1. intermetallic Ag₃Zn₄ in P6₃/m, No. 176: r2SCAN elastic stiffness constant C11 137 GPa, elastic stiffness constant C12 90.1 GPa, elastic stiffness constant C13 80.3 GPa, elastic stiffness constant C33 162 GPa, elastic stiffness constant C44 32.8 GPa